- amorphous In-Zn oxide (In:Zn = 1:2), O atom (bonded to 2 In and 2 Zn; 2.94 Å from the defect) at interstitial H (charge -1; as a hydroxyl; nearest metals Zn at 2.5 Å, Zn at 2.5 Å, In at 2.7 Å, In at 2.9 Å and Zn at 3.0 Å): r²SCAN (remark: such values missed their lab check; a learned potential made the glass; it may ionize in a larger cell; metals trap two of the electrons, and in HSE06 such forms are almost never as stable as charge +1; includes a lasting rearrangement of the glass) electric quadrupole coupling constant C_Q of the O-17 nucleus -3.35 MHz, EFG asymmetry parameter η 0.56
- a-InGaO (In:Ga = 1:2), O atom (bonded to 1 In and 2 Ga; 3.80 Å from the defect) at an O vacancy (charge 0; the missing O was bonded to 1 In and 2 Ga; nearest metals Ga at 1.5 Å, In at 1.5 Å, Ga at 2.5 Å, Ga at 3.3 Å and In at 3.4 Å): r²SCAN (remark: such values missed their lab check; a learned potential made the glass) electric quadrupole coupling constant C_Q of the O-17 nucleus 6.39 MHz, EFG asymmetry parameter η 0.34
- a-InGaO (In:Ga = 1:5), O atom (neighbours Ga at 1.87 Å (which has 4 O), Ga at 1.90 Å (4 O), Ga at 2.03 Å (4 O); 2.38 Å from the defect) at an O vacancy (charge 0; the missing O was bonded to 1 In and 2 Ga; nearest metals Ga at 1.4 Å, In at 1.7 Å, Ga at 2.6 Å, Ga at 3.5 Å and Ga at 3.5 Å): LAK on r2SCAN geometries (remark: such values missed their lab check; a learned potential made the glass; includes a lasting rearrangement of the glass) electric quadrupole coupling constant C_Q of the O-17 nucleus 4.93 MHz, EFG asymmetry parameter η 0.54
- amorphous indium gallium zinc oxide with an atomic ratio of In:Ga:Zn = 2:3:1, O atom (bonded to 1 In, 1 Ga and 2 Zn; 2.98 Å from the defect) at an O vacancy holding two H (charge 0; as two H on metals; the missing O was bonded to 1 In, 2 Ga and 1 Zn; nearest metals Ga at 2.0 Å, Ga at 2.2 Å, In at 2.3 Å, Zn at 2.8 Å and Ga at 3.4 Å): LAK on r2SCAN geometries (remark: such values missed their lab check; a learned potential made the glass) electric quadrupole coupling constant C_Q of the O-17 nucleus -1.05 MHz
- amorphous In-Zn oxide (In:Zn = 1:5), O atom (bonded to 4 Zn; 3.17 Å from the defect) at an O vacancy (charge 0; the missing O was bonded to 1 In and 3 Zn; nearest metals Zn at 1.7 Å, Zn at 1.9 Å, Zn at 2.0 Å, In at 2.6 Å and Zn at 3.1 Å): r²SCAN (remark: such values missed their lab check; a learned potential made the glass; it may ionize in a larger cell; the sign means little, as η is near 1) electric quadrupole coupling constant C_Q of the O-17 nucleus -1.84 MHz, EFG asymmetry parameter η 0.91
- amorphous indium gallium zinc oxide with an atomic ratio of In:Ga:Zn = 1:3:6, O atom (bonded to 1 Ga and 2 Zn; 1.95 Å from the defect) at an O vacancy (charge +2; the missing O was bonded to 1 Ga and 3 Zn; nearest metals Zn at 1.7 Å, Ga at 2.3 Å, Ga at 2.6 Å, Zn at 2.8 Å and Zn at 2.8 Å): HSE06 on r2SCAN geometries (remark: such values missed their lab check; a learned potential made the glass; includes a lasting rearrangement of the glass) electric quadrupole coupling constant C_Q of the O-17 nucleus 4.98 MHz
- amorphous indium gallium zinc oxide with an atomic ratio of In:Ga:Zn = 5:1:6, O atom (bonded to 1 In and 3 Zn; 3.32 Å from the defect) at interstitial H (charge +1; as a hydroxyl; nearest metals Zn at 2.4 Å, Ga at 2.5 Å, In at 2.7 Å, In at 2.7 Å and In at 3.0 Å): r²SCAN (remark: such values missed their lab check; a learned potential made the glass; includes a lasting rearrangement of the glass) electric quadrupole coupling constant C_Q of the O-17 nucleus -3.30 MHz, EFG asymmetry parameter η 0.26
- amorphous Ga-Zn oxide (Ga:Zn = 1:2), O atom (bonded to 1 Ga and 3 Zn; 3.98 Å from the defect) at an O vacancy (charge +2; the missing O was bonded to 4 Zn; nearest metals Zn at 2.2 Å, Zn at 2.6 Å, Zn at 2.8 Å, Ga at 3.1 Å and Zn at 3.3 Å): HSE06 on r2SCAN geometries (remark: such values missed their lab check; a learned potential made the glass; includes a lasting rearrangement of the glass) electric quadrupole coupling constant C_Q of the O-17 nucleus -2.34 MHz
- amorphous In-Ga oxide (In:Ga = 2:1), O atom (bonded to 2 In and 1 Ga; 3.72 Å from the defect) at interstitial H (charge -1; as H on metal; nearest metals In at 1.7 Å, Ga at 2.6 Å, In at 2.8 Å, In at 3.0 Å and In at 3.4 Å): r²SCAN (remark: such values missed their lab check; a learned potential made the glass; usually not the lowest form at this charge; includes a lasting rearrangement of the glass) electric quadrupole coupling constant C_Q of the O-17 nucleus 4.71 MHz, EFG asymmetry parameter η 0.67
- amorphous Ga-Zn oxide (Ga:Zn = 2:1), O atom (bonded to 3 Ga; to 2 Ga and 1 Zn without the defect; 1.71 Å from the defect) at interstitial H (charge -1; as a hydroxyl; nearest metals Ga at 2.4 Å, Ga at 2.4 Å, Ga at 2.6 Å, Ga at 2.9 Å and Ga at 3.0 Å): HSE06 on r2SCAN geometries (remark: such values missed their lab check; a learned potential made the glass; metals trap two of the electrons; includes a lasting rearrangement of the glass) electric quadrupole coupling constant C_Q of the O-17 nucleus 3.26 MHz
- amorphous indium gallium zinc oxide with an atomic ratio of In:Ga:Zn = 1:4:1, O atom (bonded to 2 Ga and 1 Zn; 3.63 Å from the defect) at interstitial H (charge +1; as a hydroxyl; nearest metals Ga at 2.5 Å, Ga at 2.6 Å, Ga at 2.6 Å, Ga at 3.1 Å and Ga at 3.2 Å): LAK on r2SCAN geometries (remark: such values missed their lab check; a learned potential made the glass) electric quadrupole coupling constant C_Q of the O-17 nucleus 5.13 MHz
- amorphous In-Zn oxide (In:Zn = 2:1), O atom (bonded to 3 In and 1 Zn; 2.80 Å from the defect) at an O vacancy with one H 3.7 Å away (charge -1; as H on metal; the missing O was bonded to 1 In and 2 Zn; the metals nearest to the vacant site are Zn at 1.7 Å, In at 1.8 Å, Zn at 1.8 Å, Zn at 3.0 Å and In at 3.4 Å): r²SCAN (remark: such values missed their lab check; a learned potential made the glass; it may ionize in a larger cell; metals trap two of the electrons, and in HSE06 such forms are almost never as stable as charge +1) electric quadrupole coupling constant C_Q of the O-17 nucleus -2.30 MHz, EFG asymmetry parameter η 0.13
- a-GaZnO (Ga:Zn = 1:1), O atom (bonded to 1 Ga and 2 Zn; 3.40 Å from the defect) (the lower in coupling of 2 such) at an O vacancy holding one H (charge -1; as H on metal; the missing O was bonded to 1 Ga and 3 Zn; nearest metals Zn at 1.7 Å, Ga at 1.7 Å, Zn at 1.8 Å, Zn at 2.1 Å and Zn at 3.7 Å): LAK on r2SCAN geometries (remark: such values missed their lab check; a learned potential made the glass; it may ionize in a larger cell; metals trap two of the electrons) electric quadrupole coupling constant C_Q of the O-17 nucleus 4.55 MHz
- amorphous indium gallium zinc oxide with an atomic ratio of In:Ga:Zn = 2:1:2, O atom (bonded to 3 In and 1 Ga; 2.75 Å from the defect) at interstitial H (charge -1; as H on metal; nearest metals In at 1.8 Å, Zn at 1.9 Å, Ga at 2.7 Å, Zn at 2.8 Å and In at 3.6 Å): r²SCAN (remark: such values missed their lab check; a learned potential made the glass; usually not the lowest form at this charge; includes a lasting rearrangement of the glass) electric quadrupole coupling constant C_Q of the O-17 nucleus 3.45 MHz, EFG asymmetry parameter η 0.71
- amorphous indium gallium zinc oxide with an atomic ratio of In:Ga:Zn = 2:1:3, O atom (bonded to 1 In, 1 Ga and 1 Zn at 1.81 to 2.16 Å), defect-free, melt-quenched sample 5: LAK on r2SCAN geometries (remark: such values missed their lab check; a learned potential made the glass) electric quadrupole coupling constant C_Q of the O-17 nucleus 3.77 MHz
- amorphous Ga-Zn oxide (Ga:Zn = 1:5), O atom (of a hydroxyl; neighbours Zn at 1.94 Å (which has 4 O), Zn at 2.02 Å (4 O), Zn at 2.12 Å (4 O); H at 0.975 Å; 0.97 Å from the defect) at an O vacancy holding two H (charge +2; as one H on metal and a hydroxyl; the missing O was bonded to 1 Ga and 3 Zn; nearest metals Ga at 1.7 Å, Zn at 2.1 Å, Zn at 2.1 Å, Zn at 2.3 Å and Zn at 3.4 Å): LAK on r2SCAN geometries (remark: such values missed their lab check; a learned potential made the glass) electric quadrupole coupling constant C_Q of the O-17 nucleus -6.47 MHz, EFG asymmetry parameter η 0.40
- amorphous In-Ga-Zn oxide (In:Ga:Zn = 5:1:3), O atom (bonded to 4 In; 3.54 Å from the defect) at an O vacancy holding one H (charge -1; as H on metal; the missing O was bonded to 2 In and 2 Zn; nearest metals In at 1.6 Å, In at 2.0 Å, Zn at 2.1 Å, Zn at 3.2 Å and Zn at 3.5 Å): HSE06 on r2SCAN geometries (remark: such values missed their lab check; a learned potential made the glass; metals trap two of the electrons, and in HSE06 such forms are almost never as stable as charge +1; the sign means little, as η is near 1) electric quadrupole coupling constant C_Q of the O-17 nucleus -2.74 MHz
- amorphous indium gallium zinc oxide with an atomic ratio of In:Ga:Zn = 1:2:1, O atom (bonded to 1 In, 2 Ga and 1 Zn; 2.91 Å from the defect) at an O vacancy (charge +2; the missing O was bonded to 1 In and 2 Ga; nearest metals In at 2.4 Å, Ga at 2.4 Å, Zn at 2.7 Å, Zn at 2.8 Å and Zn at 3.0 Å): HSE06 on r2SCAN geometries (remark: such values missed their lab check; a learned potential made the glass) electric quadrupole coupling constant C_Q of the O-17 nucleus 1.50 MHz
- amorphous In-Zn oxide (In:Zn = 5:1), O atom (bonded to 3 In at 2.05 to 2.21 Å), defect-free, quenched sample 7: LAK on r2SCAN geometries (remark: such values missed their lab check; a learned potential made the glass) electric quadrupole coupling constant C_Q of the O-17 nucleus 3.06 MHz
- a-GaZnO (Ga:Zn = 5:1), O atom (bonded to 2 Ga and 1 Zn; 3.57 Å from the defect) at interstitial H (charge -1; as H on metal; nearest metals Ga at 1.7 Å, Zn at 1.7 Å, Ga at 3.0 Å, Ga at 3.1 Å and Ga at 3.2 Å): r²SCAN (remark: such values missed their lab check; a learned potential made the glass; usually not the lowest form at this charge; includes a lasting rearrangement of the glass) electric quadrupole coupling constant C_Q of the O-17 nucleus 4.43 MHz, EFG asymmetry parameter η 0.82
- a-InGaO (In:Ga = 3:1), O atom (bonded to 3 In at 2.13 to 2.22 Å), defect-free, melt-quenched sample 8: LAK on r2SCAN geometries (remark: such values missed their lab check; a learned potential made the glass) electric quadrupole coupling constant C_Q of the O-17 nucleus 2.74 MHz
- amorphous indium gallium zinc oxide with an atomic ratio of In:Ga:Zn = 3:1:1, O atom (bonded to 2 In and 2 Zn at 2.12 to 2.14 Å), defect-free, melt-quenched sample 8: r2SCAN with semicore states (remark: such values missed their lab check; a learned potential made the glass) electric quadrupole coupling constant C_Q of the O-17 nucleus 2.55 MHz
- amorphous In-Ga-Zn oxide (In:Ga:Zn = 4:1:1), O atom (bonded to 1 In, 1 Ga and 2 Zn; 2.82 Å from the defect) at an O vacancy with one H 3.6 Å away (charge -1; as H on metal; the missing O was bonded to 2 In, 1 Ga and 1 Zn; the metals nearest to the vacant site are Zn at 1.8 Å, In at 1.8 Å, Zn at 2.5 Å, In at 2.7 Å and In at 3.5 Å): HSE06 on r2SCAN geometries (remark: such values missed their lab check; a learned potential made the glass; it may ionize in a larger cell; metals trap two of the electrons, and in HSE06 such forms are almost never as stable as charge +1) electric quadrupole coupling constant C_Q of the O-17 nucleus 3.56 MHz